Calculated properties

The Li-Zn pair (Li_Ga–Zn_Ga) in wurtzite gallium(III) nitride (M_tot = 1 μ_B at q = 0, M_tot = 2 μ_B at q = -1, metastable state at q = -1) was studied in HISS + one-dimensional multiphonon theory with HSE06 coupling (remark: such values missed their lab check badly, and real capture can be far faster), where its electron-capture cross section of the 0 charge state at room temperature, direct multiphonon process equals 3.3e-14 cm².

Within PBEsol + non-self-consistent spin-orbit coupling on rescaled r2SCAN geometries, a freestanding 1.1 nm (100) film of purple gold (#225) (7-atomic-layer slab, Al termination on both surfaces, 300 K, current ∥ [011]) (remark: not checked against measurements) is found to have a ballistic Landauer conductance per unit width at μ − E_F = -0.2 eV of 8.81 G₀/nm, a ballistic Landauer conductance per unit width at μ − E_F = -0.1 eV of 9.47 G₀/nm, a ballistic Landauer conductance per unit width at μ − E_F = +0.1 eV of 9.34 G₀/nm and a ballistic Landauer conductance per unit width at μ − E_F = +0.2 eV of 8.94 G₀/nm.

An F atom (bonded to Si, and to Hf of the surface; one of 2 alike) of intact adsorbed SiF4 on (001) facet of monoclinic-phase HfO2, fluorinated to 7.6 bridging F per nm² (θ = 0.95 nm⁻²) was studied in HSE06 ΔSCF on r2SCAN+rVV10 geometries (remark: its lab check passed, but had no case like this; one of several forms of this termination; the surface is metastable, as it has a lower form; at best metastable, as a reacted form is lower), where its binding energy E_b of the fluorine 1s level with respect to the vacuum level of the surface without adsorbates (calibrated to one measured line) equals 691.44 eV.

HF2⁻-mediated Si–Sn bond scission in the SiGeSn model cluster SiH2(OH)-SnH3 in water (extra explicit waters: 3, etchant: 1 M, mechanism: associative) was studied in ωB97M-V/SMD//B3LYP-D4 (remark: this method missed its lab check), where its ΔE_el(TS4, H transfer) vs. separated reactants equals -68.4 kJ/mol, its electronic energy of the fourth intermediate relative to the separated reactants (with the bond broken and a new group on the center) equals -83.9 kJ/mol, its electronic energy of the fifth transition state relative to the separated reactants (2 H transfers) equals -46.0 kJ/mol and its electronic energy of the product complex relative to the isolated reactants equals -149.4 kJ/mol.

The band of the Si-O stretch of OH bonded to Si (mixed with the bend of OH bonded to Si; motion of the slab's own bonds; the lower in wavenumber of 2 such; 2 modes per cell) at the reacting site before the step O-H* + Ir(MeCp)(chd) → O-Ir(chd)* + MeCpH (chd = 1,3-cyclohexadiene) on α-cristobalite SiO2(101) surface with 4.9 single silanol groups per nm² (cell covering 1.6 square nanometres) was studied in DFT (PBEsol), where its bond length averaged over the stretching bonds equals 1.642 Å.

CN* → C* + N* on C-precovered Mo(321) (9.0 C atoms/nm²) (1.11 nm² of surface per periodic cell) was studied in harmonic transition-state theory on r2SCAN+rVV10//rev-vdW-DF2 (remark: the same calculation in rev-vdW-DF2 missed its lab check on clean surfaces' barriers; the surface itself rearranges; the search may have missed a lower arrangement of the layer; may include a further rebuilding of the surface), where its log₁₀ of the forward rate constant k_f (s⁻¹) at 200 °C equals -3.4, its log₁₀ of the forward rate constant k_f (s⁻¹) at 300 °C equals -0.5, its log₁₀ of the forward rate constant k_f (s⁻¹) at 400 °C equals 1.5 and its log10 of the reverse rate coefficient in s⁻¹ per surface site at 300 °C, for unit coverages of the reacting species equals -7.6.

an added oxygen atom in amorphous TaB2 (single cell, highest saddle of the easiest percolating path, neighbours B 1.40, Ta 1.99, Ta 2.03 Å, no ZPE) was studied in RPBE on rescaled r2SCAN geometries (remark: not checked against measurements; an unconverged hop may be higher; for H in metallic glasses such barriers are mostly above the measured ones; a learned potential made the glass), where its E_a per atom for permeation from triplet O2(g) equals 0.48 eV and its activation energy for diffusion equals 2.37 eV.

EtOH adsorbed on bare Ag(111) (coverage 0.87 per nm², intact) was studied in r2SCAN+rVV10 (remark: this method missed its lab check), where its adsorption energy, defined as E(adsorbate/surface) − E(surface) − E(free adsorbate) equals -0.55 eV.

An O atom (bonded to 3 Ga; 2.70 Å from the defect) at interstitial H (charge -1; as a hydroxyl; nearest metals Ga at 2.5 Å, Zn at 2.5 Å, Ga at 2.5 Å, Ga at 2.5 Å and Ga at 2.7 Å) in amorphous In-Ga-Zn oxide (In:Ga:Zn = 1:4:1) was studied in r2SCAN meta-GGA (remark: such values missed their lab check; a learned potential made the glass; metals trap two of the electrons, and in HSE06 such forms are almost never as stable as charge +1; includes a lasting rearrangement of the glass), where its nuclear quadrupole coupling constant C_Q of ¹⁷O equals 5.45 MHz and its quadrupolar asymmetry parameter η_Q equals 0.43.

Within DFT (PBEsol), the band of the antisymmetric Hf-O stretch of O bonded to Hf and Zr (mixed with the Zr-O stretch of O bonded to Hf and Zr; antisymmetric Zr-O stretch of O bonded to Hf and three Zr; 2 modes per cell) at the reacting site after the step O-H* + O-HfCl3* → (O)2HfCl2* + HCl (earlier: HfCl4 binds at O-H and loses Cl as HCl) on hydroxylated m-ZrO2(-111) (4.5 μ-OH per nm²) (cell covering 1.3 square nanometres) (remark: such values missed their lab check in r2SCAN+rVV10; the product may have lower forms; less sure, as it couples to atoms that were held) is found to have an intensity-weighted mean harmonic frequency of 544 cm^-1.

Within HSE06-D3(BJ) on r2SCAN+rVV10 geometries, a bilayer of MoSiGeN4 (N-Si-N-Mo-N-Ge-N from the bottom) in AbBcBbA CbBaBbC stacking (stacking sequence read from the bottom up, capital letters denote anions) (remark: not checked against measurements) is found to have an electrostatic potential step Δφ across the slab (vacuum above minus below) of -1047.7 mV.

Vanadium (V, which isn't a vacancy) on Sb's site in orthorhombic Sb2Se3 (Pnma) (on the 4c site with 5 Se neighbours at a mean 2.84 Å, with the pure elements as reservoirs) was studied in rev-vdW-DF2 with HSE06 band edges (remark: not checked against measurements), where its energy of defect formation with the Fermi level at the gap centre equals -0.34 eV and its defect charge state q (E_F at midgap) equals 1 e.